Calculated properties

PBEsol run on GaAl3N2As2 (space group R3m, no. 160), neutral Ga_{As} (next to 4 Al), 32-atom cell finished: density of states within about 0.4 eV of the Fermi level = 0.157 states/eV per atom
PW91 run on Co (space group Fm-3m, no. 225), Sn_{Co}, 1 in 27 finished: density of states within about 0.4 eV of the Fermi level = 1.148 states/eV per atom, spin polarisation near the Fermi level = -61.00 %, largest spin moment on one atom = 1.678 μB
r2SCAN run on MoTe2 (space group P21/m, no. 11), Sb_{Te} (site 3 of 4), 1 in 16 finished: density of states within about 0.4 eV of the Fermi level = 0.315 states/eV per atom
BLYP run on BaTi2As2O (space group P4/mmm, no. 123) finished: density of states within about 0.4 eV of the Fermi level = 0.598 states/eV per atom
PBEsol run on Mo3CrN4 (space group P-3m1), V substituting for Cr, 1 in 4 (remark: doubtful) finished: density of states within about 0.4 eV of the Fermi level = 0.470 states/eV per atom
r2SCAN+SOC run on Sr4Sn2BiSbP4 (space group I4mm, no. 107) finished: density of states within about 0.4 eV of the Fermi level = 0.231 states/eV per atom, energy of mixing from Sr2SnBiP2 and Sr2SnSbP2 in the P4mm structure = 1.501 meV/atom
vdW-DF-cx run on FeCoNi2B2 (space group Fmm2, no. 42) finished: density of states within about 0.4 eV of the Fermi level = 0.891 states/eV per atom, spin polarisation near the Fermi level = -32.13 %, largest spin moment on one atom = 2.044 μB
PBEsol run on Ti2CN (space group P-1, no. 2), neutral V_{C}, 32-atom cell finished: density of states within about 0.4 eV of the Fermi level = 0.312 states/eV per atom
PBE run on WRuIr2O8 (space group Cmmm), neutral O vacancy (next to 1 Ir, 1 Ru and 1 W), 24-atom cell finished: density of states within about 0.4 eV of the Fermi level = 0.353 states/eV per atom
PBE run on HfNbSnS6 (space group P3m1) finished: density of states within about 0.4 eV of the Fermi level = 0.241 states/eV per atom
optB88-vdW run on TiSSe (space group P3m1, no. 156), Br_{Se} (site 3 of 3), 1 in 12 finished: density of states within about 0.4 eV of the Fermi level = 0.304 states/eV per atom
PBEsol run on Cd5Sn (space group R32, no. 155), neutral V_{Cd} (next to 9 Cd and 3 Sn), 24-atom cell (remark: doubtful) finished: density of states within about 0.4 eV of the Fermi level = 0.364 states/eV per atom
PBE run on Ga3NAs2 (space group Cm, no. 8) finished: density of states within about 0.4 eV of the Fermi level = 0.064 states/eV per atom
r2SCAN+rVV10 run on HfPtSe4 (space group P-3m1, no. 164), Sb_{Se} (next to 3 Pt), 25% Sb finished: density of states within about 0.4 eV of the Fermi level = 0.407 states/eV per atom
r2SCAN run on GaAlNAs (space group P3m1), Si substituting for Ga (4-fold site), 1 in 8 (remark: doubtful) finished: density of states within about 0.4 eV of the Fermi level = 0.088 states/eV per atom
PBE run on half-Heusler MnCoSb, Ag_{Co}, 1 in 8 finished: density of states within about 0.4 eV of the Fermi level = 0.593 states/eV per atom, net spin moment of the cell = 26.23 μB, largest spin moment on one atom = 3.428 μB
r2SCAN run on Zr4Ni2N (space group Fd-3m), Sn substituting for Zr (6-fold site), 1 in 16 finished: density of states within about 0.4 eV of the Fermi level = 0.822 states/eV per atom
r2SCAN run on Ti2W3CN4 (space group P3m1) finished: density of states within about 0.4 eV of the Fermi level = 0.363 states/eV per atom
AM05 run on V2W2MoC3N2 (space group Cm, no. 8), S_{C} (next to 2 Mo, 1 V and 3 W), 16.7% S finished: density of states within about 0.4 eV of the Fermi level = 0.247 states/eV per atom
LDA run on Pt2Se3Te (space group P3m1), Fe substituting for Pt (next to 3 Se and 3 Te), 25% Fe finished: density of states within about 0.4 eV of the Fermi level = 0.643 states/eV per atom, spin polarisation near the Fermi level = -9.98 %, net spin moment of the cell = 1.643 μB, largest spin moment on one atom = 1.723 μB
LDA run on TiSnS2Te2 (space group P3m1, no. 156), neutral V_{Te} (next to 3 Ti), 24-atom cell finished: density of states within about 0.4 eV of the Fermi level = 0.641 states/eV per atom
WC run on HfTa2C3 (space group I4/mmm), Mn substituting for Hf, 1 in 5 finished: density of states within about 0.4 eV of the Fermi level = 0.327 states/eV per atom
r2SCAN+rVV10 run on NbWS2Se2 (space group P-6m2), neutral W vacancy, 24-atom cell finished: density of states within about 0.4 eV of the Fermi level = 0.647 states/eV per atom
PBE run on PtPdNi2 (space group Pmmm, no. 47), neutral Pd_{Pt}, 32-atom cell finished: density of states within about 0.4 eV of the Fermi level = 1.480 states/eV per atom, spin polarisation near the Fermi level = -52.72 %, net spin moment of the cell = 17.42 μB, largest spin moment on one atom = 0.808 μB
PBE run on Ni2AgSn (space group R-3m, no. 166), under +1.6% of biaxial strain in the (111) plane finished: density of states within about 0.4 eV of the Fermi level = 0.620 states/eV per atom
r2SCAN run on TiTaNbC3 (space group P3m1) finished: density of states within about 0.4 eV of the Fermi level = 0.305 states/eV per atom
r2SCAN run on Hf4Ni7Ge6 (space group Im-3m, no. 229) finished: density of states within about 0.4 eV of the Fermi level = 0.723 states/eV per atom
PBEsol run on MoAs (space group P63/mmc, no. 194), neutral V_{Mo} (site 1 of 2), 32-atom cell finished: density of states within about 0.4 eV of the Fermi level = 0.508 states/eV per atom
revPBE run on Fe2Co3PtNi2 (space group R3m, no. 160) finished: density of states within about 0.4 eV of the Fermi level = 1.054 states/eV per atom, spin polarisation near the Fermi level = -69.06 %, largest spin moment on one atom = 2.797 μB
r2SCAN+rVV10 run on TaMoCo6 (space group P4/mmm, no. 123), neutral V_{Mo}, 32-atom cell (remark: doubtful) finished: density of states within about 0.4 eV of the Fermi level = 0.746 states/eV per atom, spin polarisation near the Fermi level = -62.03 %, net spin moment of the cell = 16.98 μB, largest spin moment on one atom = 1.303 μB
r2SCAN run on Ti2Mo2C3Si (space group P63/mmc, no. 194) finished: density of states within about 0.4 eV of the Fermi level = 0.428 states/eV per atom
r2SCAN run on Ba2ZrNbO6 (space group P4/mmm, no. 123), neutral V_{O} (next to 1 Nb and 1 Zr), 30-atom cell finished: density of states within about 0.4 eV of the Fermi level = 0.271 states/eV per atom